Computed values

When the reaction Pt(CH₂CHCH₂)₂(g) + 1/3 Si₃H₈(g) → PtSi(s) + 2 CH₃CHCH₂(g) + 1/3 H₂(g) is calculated with ωB97M-V with measured sublimation enthalpies and rev-vdW-DF2's formation energy of the solid (remark: this method missed its lab check), the ΔH(298 K) of reaction is -3.88 eV. We ran r²SCAN on P in place of Ru at the RuAl(110) / TaN(0001) (WC-type, Ta-terminated) coincidence interface (solute replacing Ru, d = 3.4 Å from the interface plane, solute density 1/1.51 nm⁻², coincidence cell 6:10, twist 24.7°, ε(TaN) = 1.6%, -0.5%) (remark: not checked against measurements; an idealized interface, with no sites tried inside the TaN; a lower, rearranged form isn't counted) and found that its solute segregation energy, referenced to a substitutional site in bulk RuAl (negative values favour segregation) is -0.29 eV. When an ordered monolayer of the phosphonic acid C12H27O3P (R-PO(OH)2 → RPO3H* + H*, R = dodecyl, H* on a surface anion) on bare wurtzite ZnO(10-10) (3.98 molecules/nm², 2 per cell) is calculated with rev-vdW-DF2 (remark: a proton has passed between the heads, so the equation gives their average form), the no. of gauche bonds in tails is 0 per cell, the mean count of surface attachment bonds is 1.5 per molecule and the average adsorbate–substrate bond length d(O–Zn) is 1.94 Å. When nickel-doped ZrO₂ in the polar Pca2_1 phase, Ni on 3.12% of cation sites with compensating V_O on 1.56% of O sites (fully relaxed, single Zr₃₁NiO₆₃ SQS) is calculated with r2SCAN+rVV10 (remark: not checked against measurements), the Hill-averaged bulk modulus is 204 GPa and the arithmetic mean of the Voigt and Reuss shear moduli is 102 GPa. We ran r2SCAN with a full core hole on an O atom (neighbours In at 2.13 Å (which has 5 O), In at 2.24 Å (5 O), In at 2.29 Å (5 O), In at 2.52 Å (6 O); 2.71 Å from the defect) at an O vacancy (charge +2; the missing O was bonded to 3 In; nearest metals In at 2.2 Å, In at 2.4 Å, In at 2.6 Å, In at 3.2 Å and In at 3.6 Å) in In₂O₃ (amorphous) (remark: such values missed their lab check; a learned potential made the glass) and found that its O K-edge XAS onset shift vs. the same atom in the defect-free structure is 0.13 eV and its O K-edge XAS spectral centroid relative to that of the same atom in the absence of the defect is 0.14 eV. When wurtzite Al₀.₆₇Sc₀.₃₃N containing 16.7 at.% lutetium relative to total cations (fully relaxed, single Al₂₄Sc₁₆Lu₈N₄₈ SQS) is calculated with HSE (remark: this method missed its lab check), the calculated energy gap (counting any defect levels) is 4.1 eV. When Cl in an interstitial position in rutile stannic oxide (at the lowest point of the migration energy curve) is calculated with HSE (remark: a rival form or path lies close; not checked against measurements), the lowest principal value of the defect elastic dipole, q = +1, Fermi energy at the valence-band maximum (expansion positive) is 10.8 eV, the intermediate principal value of the elastic dipole tensor (positive = expansive) for charge state +1, Fermi level at the VBM is 25.4 eV and the largest principal value of the elastic dipole tensor in charge state +1 with the Fermi level at the VBM (positive for lattice expansion) is 33.6 eV. We ran ωB97X-D3(BJ) on gaseous IrH(hfac)(NH2)(CO) (hfac: hexafluoroacetylacetonate) (remark: a species has a lower, rearranged form) and found that its dipole moment μ is 1.32 D. When the reaction Ti(N(CH3)2)2(Cp)* → Ti(N(CH3)2)2* + (Cp)* on Al-terminated γ-TiAl(110) is calculated with harmonic transition-state theory on r2SCAN+rVV10//rev-vdW-DF2 (remark: the same calculation in rev-vdW-DF2 missed its lab check on barriers; the saddle has no imaginary mode on a rigid slab; DFT didn't follow the whole path; the slab's lower magnetic state isn't used), the log10 k_fwd (s⁻¹) at 200 °C is -0.9, the log10 k_fwd (s⁻¹) at 300 °C is 1.9 and the log10 k_fwd (s⁻¹) at 400 °C is 3.8. When scission of surface-bound Al(CH₃)₂F into surface-bound Al(CH₃)F and CH₃ on Mo(111) is calculated with rev-vdW-DF2 (remark: this method missed its lab check; the saddle has no imaginary mode on a rigid slab), the activation energy (E_a) relative to the adsorbed reactant state is 0.49 eV and the transition-state energy relative to the gas-phase reactant is -2.54 eV. When the reaction CH3CH2CH2CH2* → CH3CH2CH2CH* + H* on Al/Ni-terminated NiAl(110) is calculated with r2SCAN+rVV10//rev-vdW-DF2 (remark: not checked against measurements), the energy change of the surface reaction, each species adsorbed on its own is 0.18 eV. When Cu at the Ta position in tantalum disilicide [P6₂22, #180] (rich limits from the elemental reference phases or the onset of spontaneous vacancy formation, neglecting secondary compound phases) is calculated with optB86b-vdW on r2SCAN geometries (remark: not checked against measurements), the dissolution energy of Cu from bulk Cu (Ta-rich) is 3.06 eV and the dissolution energy of Cu from bulk Cu (Si-rich) is 1.70 eV.